DFT results

A C atom (bonded to 3 H and C; one of 2 alike) of intact adsorbed tricarbonyl(2,3-dimethylbutadiene)ruthenium on hydroxyl-covered monoclinic HfO2(-111) with OH densities of 2.3 nm⁻² (terminal) and 2.3 nm⁻² (bridging) (θ = 0.76 nm⁻²) was studied in HSE06 ΔSCF on r²SCAN+rVV10 geometries (remark: its lab check passed, but had no case like this), where its binding energy E_b of the carbon 1s level with respect to the vacuum level of the surface without adsorbates (calibrated to one measured line) equals 290.29 eV.

Within r²SCAN+rVV10//rev-vdW-DF2, the reaction Al(CH3CH(CH2)CH3)2(dmap)* → Al(CH3CH(CH2)CH3)(dmap)* + CH3CH(CH2)CH3* on Al/Ni-terminated NiAl(110) (dmap: 1-dimethylamino-2-propoxide) (remark: this method puts whole depositions too far uphill) is found to have an energy change of the surface reaction, each species adsorbed on its own of -0.23 eV.

Within r²SCAN with HSE06 band edges, Bi on the Al site in Al<sub>7</sub>InN<sub>8</sub> in Cm (ordered-alloy cell, site 2a, N coordination number 4, mean interatomic distance to these N atoms 1.91 Å) is found to have a ZPL position for electron capture by a center of charge +1 of 2.27 eV, a d_FC (electron capture, initial charge state +1) of 0.62 eV, an average phonon energy for electron capture in charge state +1 of 79 meV, a Huang–Rhys factor S (lower bound, electron capture, q = +1) of 7.9, a classical CC-diagram barrier to nonradiative electron trapping by a defect of charge +1 of 1.08 eV and a FWHM at 300 K of the luminescence from electron capture by a centre of charge +1 of 0.55 eV.

Within r²SCAN on r²SCAN+rVV10 geometries, a C atom (in C2F3O2; bonded to 3 F and C) of reacted CF3COOH (split into C2F3O2 (on Si) and H (on Si)) on adsorbate-free Si(100) with buckled Si-Si dimers in a p(2×2) arrangement (θ = 0.85 nm⁻²) (remark: other products may be lower; less sure, as electrons probably drifted into a level that the hole pulls down) is found to have a final-state partial charge on C from Bader analysis, including the charge of the core hole of 0.88 e and an adsorbate's uptake of Bader electrons in response to core ionisation (overstates the charge transfer) of 0.30.

An In atom (bonded to 5 O and 1 H; to 6 O without the defect; 2.03 Å from the defect) at an O vacancy holding one H (charge +1; as H on metal; the missing O was bonded to 1 In and 2 Ga; nearest metals Ga at 1.5 Å, Ga at 2.0 Å, In at 2.5 Å, In at 3.2 Å and Ga at 3.6 Å) in InGaZnO4 (amorphous, quench rate = 3 K/ps) was studied in DFT (r2SCAN) (remark: such values missed their lab check, which had only other elements; a learned potential made the glass; includes a lasting rearrangement of the glass), where its ¹¹⁵In quadrupole coupling C_Q (eQV_zz/h) equals -222 MHz and its EFG asymmetry parameter η equals 0.52.

Within r²SCAN+rVV10 on rescaled rev-vdW-DF2 geometries, a layer of atomic H on the Si-terminated CoSi2(111) surface (10.1 H atoms/nm²) (remark: the same calculation in rev-vdW-DF2 missed its lab check on pure metals; the thin clean slab is slightly more stable with its upper planes slid) is found to have a mean adsorption energy per H atom (H taken from gaseous ½ H2, negative if exothermic) of -0.40 eV.

Ca:HfO2 in the antipolar Pbca phase, 3.12 cation% Ca, with compensating V_O on 1.56% of O sites (coherent with the (111) plane of the polar phase at +3% biaxial strain, in its own most stable orientation, one SQS supercell (Hf31CaO63)) was studied in r²SCAN+rVV10, where its V/N_cation equals 34.38 Å^3 and its in-plane film stress, averaged over the two in-plane directions (tensile > 0) equals 10.8 GPa.

La on Zr's site in a stack of orthorhombic Hf0.5Zr0.5O2 between W(001) electrodes (8.1 Å from the electrode's outer plane at interface 2, in the orthorhombic Hf0.5Zr0.5O2, at a site bonded to 7 O, 7.5×10¹³ per cm²) was studied in DFT (r2SCAN) (remark: one site in one model), where its equilibrium defect charge state at the electrode's Fermi level equals -1 e, its Bader electron transfer from the defect to the electrode equals -0.25, its atoms-in-molecules (AIM) net charge on the lanthanum atom equals 2.16 e and its La–O bond length, the shortest bond of the La atom equals 2.23 angstrom.

the tetragonal (P42/nmc) phase of HfO2 doped with Nd on 6.25% of cation sites, with 1.56% of the O sites vacant for charge compensation (coherent with the (111) plane of the polar phase at +2% biaxial strain, in its own most stable orientation, one SQS supercell (Hf30Nd2O63)) was studied in r²SCAN+rVV10 (remark: the tetragonal cell is distorted, and is tetragonal only on average), where its CN_eff(Nd) equals 7.5, its d_mean(Nd), bond length equals 2.395 angstrom, its CN_eff(Hf) equals 6.5, its d_mean(Hf), bond length equals 2.132 angstrom, its CN_eff(O) equals 3.3 and its d_mean(O), bond length equals 2.143 angstrom.

the reaction AlH2(Me-amd)* → AlH(Me-amd)* + H* on Al/Rh-terminated RhAl(110) (Me-amd: N,N'-dimethylacetamidinate) was studied in harmonic transition-state theory on rev-vdW-DF2 (remark: this method missed its lab check on barriers), where its log10 of the reverse rate constant in s⁻¹ at 300 °C, per site at unit coverages equals 12.5 and its log10 of the reaction probability per incident gas molecule at 300 °C equals 0.0.

Within DFT (r2SCAN), antipolar orthorhombic (Pbca) ZrO2 where V fills 12.5% and charge-compensating vacancies fill 3.12% of the cation sites (fully relaxed, single Zr27V4O64 SQS) (remark: not checked against measurements) is found to have a min(a_pc, b_pc, c_pc) of 4.999 angstrom, an intermediate pseudocubic lattice constant of 5.092 angstrom and a max(a_pc, b_pc, c_pc) of 5.247 angstrom.

a single gas-phase pair of neutral Be and Ge atoms (lowest electronic state found, classical scattering, repulsive part of the potential, vs. center-of-mass energy) was studied in scalar-relativistic ωB97M-V (remark: not checked against measurements), where its σ_m at 100 eV equals 1.92 Å², its σ_m at 300 eV equals 1.00 Å², its σ_m at 1000 eV equals 0.424 Å² and its σ_m at 3000 eV equals 0.164 Å².

Within optB88-vdW//rev-vdW-DF2, atomic Cl adsorbed on Co/Si-terminated CoSi(100) (remark: the same calculation in rev-vdW-DF2 missed its lab check) is found to have an E_ad (negative = bound) of -3.41 eV and a ΔE_form (ref. HCl(g) and H2(g)) of -1.21 eV.

An H atom (neighbours Ga at 1.69 Å (which has 4 O), Ga at 1.93 Å (3 O), Ga at 2.06 Å (3 O); nearest O at 2.42 and 2.46 Å) at an O vacancy holding one H (charge 0; as H on metal; the missing O was bonded to 3 Ga; nearest metals Ga at 1.6 Å, Ga at 1.8 Å, Ga at 2.0 Å, Ga at 3.2 Å and Ga at 3.4 Å) in amorphous Ga2O3 was studied in LAK on r²SCAN geometries (remark: not checked against measurements; a learned potential made the glass; this form is never the stable one in HSE06), where its ¹H isotropic hyperfine coupling constant equals 127 MHz, its ¹H HFCC (smallest-magnitude principal component) equals 113 MHz, its principal ¹H hyperfine coupling constant of intermediate magnitude equals 116 MHz and its principal hyperfine parameter A_ii of ¹H (largest in magnitude) equals 154 MHz.

Within rev-vdW-DF2, the elementary step CH3NCH* → CH2NCH* + H* at the Hf/N-terminated (100) surface of HfN (remark: not checked against measurements; the program warned about an electronic state) is found to have an energy change of the surface reaction, each species adsorbed on its own of 0.57 eV.

Within r²SCAN+rVV10, the removal of one surface atom as CuF2(g) on clean Cu(111) surface after uptake of 18.2 F atoms/nm² (0.66 nm² supercell) (remark: not checked against measurements; a rebuilt layer, which a real surface needn't reach; an upper bound) is found to have a removal energy at the easiest site found, with any ligands taken from the surface of 3.51 eV.

Within B2GP-PLYP-D3(BJ)//ωB97X-D3(BJ), the Cl⁻ + Zr(OH)⁺ ion-pair channel of gas-phase ZrCl(OH) under electron impact (remark: not checked against measurements; a ground state's spin is unsure) is found to have a thermochemical threshold E_th(0 K) of 7.86 eV.

Within DD-RSH-CAM, Mg_W in 2H-WS2 in P63/mmc is found to have a nearest-neighbour Mg–S distance, charge state 0 of 2.47 angstrom, a distance of the Mg atom from the lattice site, charge 0 of 0.02 angstrom, a nearest-neighbour Mg–S distance, charge state -1 of 2.47 angstrom and a distance of the Mg atom from the lattice site, charge -1 of 0.03 angstrom.

a single gas-phase pair of neutral Cr and Os atoms (lowest electronic state found, classical scattering, repulsive part of the potential, vs. center-of-mass energy) was studied in scalar-relativistic MP2 (remark: not checked against measurements; less sure, as one determinant describes the pair poorly; far from CCSD(T), as second order isn't enough), where its σ_m at 100 eV equals 3.83 Å², its σ_m at 300 eV equals 2.59 Å², its σ_m at 1000 eV equals 1.53 Å² and its σ_m at 3000 eV equals 0.843 Å².

3C-SiC (F-43m) with Sn on 1.56% of the C sites (7.6×10²⁰ cm⁻³) (periodic array of neutral dopants, at the undoped r2SCAN lattice, no spin-orbit coupling) was studied in HSE06 on r²SCAN geometries (remark: not checked against measurements), where its calculated mean energy of the second-lowest impurity band in the gap (above the valence band edge) equals 1.09 eV, its calculated bottom of the second-lowest impurity band in the gap (above the valence band edge) equals 1.00 eV, its calculated top of the second-lowest impurity band in the gap (above the valence band edge) equals 1.22 eV, its filling of the second-lowest impurity band in the gap equals 100 %, its share on Sn of the second-lowest impurity band in the gap equals 32 % and its share on Sn's neighbors of the second-lowest impurity band in the gap equals 20 %.

Sc3P2 in Pnma (geometry optimized at the r²SCAN level, axis convention b < a < c) was studied in LAK, where its ballistic conductance per unit area across the (001) plane equals 0.158 ×10¹⁵ S/m², its ballistic conductance per unit area across the (100) plane equals 0.157 ×10¹⁵ S/m², its ballistic conductance per unit area across the (010) plane equals 0.361 ×10¹⁵ S/m², its ballistic conductance per unit area across the (110) plane equals 0.328 ×10¹⁵ S/m², its ballistic conductance per unit area across the (101) plane equals 0.165 ×10¹⁵ S/m² and its ballistic conductance per unit area across the (011) plane equals 0.353 ×10¹⁵ S/m².

Ti vacancy in Al3Ti in I4/mmm (D022 structure) was studied in RPBE + dilute-defect thermodynamics (remark: not checked against measurements), where its effective energy of formation of the defect at low temperature, stoichiometric crystal equals 1.27 eV.

the dissociation of gas-phase InCl3(OH2)⁺ into InCl2(OH2)⁺ and Cl was studied in ωB97M-V//ωB97X-D3(BJ) (remark: not checked against measurements), where its fragmentation energy at 0 K equals 0.77 eV.

Within HSE06 on r²SCAN geometries, a Zn atom (bonded to 4 O; 3.57 Å from the defect) at interstitial H (charge +1; as a hydroxyl; nearest metals In at 2.5 Å, In at 2.7 Å, In at 2.7 Å, In at 2.9 Å and Ga at 2.9 Å) in In-Ga-Zn oxide (amorphous, 3:2:1 metal atomic ratio) (remark: such values missed their lab check; a learned potential made the glass) is found to have a ⁶⁷Zn quadrupolar coupling constant C_Q of 21.5 MHz.

Within transition-state theory on optB88-vdW//r²SCAN+rVV10, the reaction HBpin → C6H12BO2* + H* (by C-H scission; HBpin = pinacolborane) on bare W(110) (1.13 nm² cell, gas at 10 Pa) (remark: r2SCAN+rVV10 missed its lab check on sticking probabilities; with estimated vibrations) is found to have a log10 of the net rate per site in s⁻¹ at 150 °C, for this reaction in the absence of competing ones of 4.3, a log10 of the net rate per site in s⁻¹ at 250 °C, for this reaction in the absence of competing ones of 4.3, a log10 of the net rate per site in s⁻¹ at 350 °C, for this reaction in the absence of competing ones of 4.3 and a log10 of the net rate per site in s⁻¹ at 450 °C, for this reaction in the absence of competing ones of 4.2.

a (110) slab in vacuum with 3 cation layers cleaved from bulk rock-salt AlN (space group Fm-3m) (unpassivated) was studied in r²SCAN+rVV10 (remark: not checked against measurements), where its mean effective coordination number CN_eff for cation plane 1 from the top surface and its counterpart from the bottom surface equals 4.0 and its mean effective coordination number CN_eff for cation plane 2 from the top surface and its counterpart from the bottom surface equals 6.0.

The 12 O atoms (those within 4 Å of the defect) at an O vacancy (charge +2; the missing O was bonded to 2 In and 2 Zn; nearest metals Zn at 2.3 Å, In at 2.6 Å, Zn at 2.8 Å, In at 2.8 Å and Ga at 3.1 Å) in In-Ga-Zn oxide (amorphous, 5:1:3 metal atomic ratio) was studied in DFT (r2SCAN) (remark: not checked against measurements; a learned potential made the glass; includes a lasting rearrangement of the glass; without the cell's charged background, about 0.2 eV higher per unit of positive charge), where its mean O 1s binding energy shift in the initial-state approximation, relative to the same atoms without the defect equals 0.16 eV.

Within ωB97M-V/SMD//B3LYP-D4, the first transition state in the aqueous cleavage of the Si-O bond of SiF3-OGe(OH)3 (a cluster model of SiGe's oxide) by H3PO4 (3 further explicit waters, etchant at 1 mol/L, associative path; at this point: Si-O forms) is found to have a Wiberg bond index of the Si–O bond to the leaving group of 0.79, an IAO atomic charge at the Si centre of 2.07 e, an IAO atomic charge on the departing O atom of -0.98 e and a bond order (Wiberg) of the nascent Si–O bond of 0.21.

Within ωB97X-D3(BJ), the gas-phase TaBr5 + AlI3 ligand-exchange product complex before dissociation into TaBr4I and AlBrI2 (singlet state) is found to have an entropy change from the isolated reactants at 298 K and 1 bar of -172.3 J/(mol K), a length of the additional Br-Al bond between the two reactants of 2.38 angstrom, a Br-Al MBO (additional reactant–reactant bond) of 0.73 and a net Hirshfeld charge on the first reactant moiety of 0.08 e.

Within r²SCAN+rVV10, the short-circuited Pt/PbTiO3/Pt heterostructure (tetragonal P4mm film, all layers (001)-oriented) (17 cation planes thick, ending in TiO2, fcc Pt strained to fit the film, abrupt single-domain model, with Sn in place of all the outermost cations at its top interface) (remark: not checked against measurements; carriers spilled into the film in r2SCAN+rVV10, so barriers and fields reflect a pinned band edge, not the interface) is found to have a difference in electron barrier height averaged over both contacts (upward minus downward polarisation) of 1.25 eV and a top-electrode bias that makes the up and down polarization states degenerate, to first order of 0.96 V.

SiClI2* → SiI2* + Cl* on the Si-terminated Mo3Si(110) surface was studied in harmonic transition-state theory on r²SCAN+rVV10//rev-vdW-DF2 (remark: the same calculation in rev-vdW-DF2 missed its lab check on barriers), where its log10 k_fwd (s⁻¹) at 200 °C equals 5.3, its log10 k_fwd (s⁻¹) at 300 °C equals 6.6, its log10 k_fwd (s⁻¹) at 400 °C equals 7.5 and its log10 of the reverse rate constant in s⁻¹ at 300 °C, per site at unit coverages equals 9.0.

Within r²SCAN+rVV10, an inhibitor layer of butanal (bound by butanal → C4H8O*) on Cu native-oxide surrogate, Cu2O(100) with 5.6 bridging OH per square nanometer (supercell area 1.43 nm², surface density 0.7 molecules per nm²) (remark: sensitive to the site; this layer may not form) is found to have a θ_vdW of 0.19, a widest opening diameter of 10.4 angstrom and a ⟨z_top⟩ of the adsorbed molecules relative to the surface of 3.9 angstrom.